Simulation summary

Ca$_{2}$SnGeTe$_{4}$ (space group No. 10), lead substituting for tin, 1-in-4 replacement
functional: WC
remark: doubtful: it includes the strain energy of another functional's geometry
ΔE$_{sub}$: -0.2 eV

TiMo2Al (space group F-43m), Ni substituting for Al, 1 in 16
functional: HSE06
remark: doubtful
ΔE$_{sub}$: 0.0 eV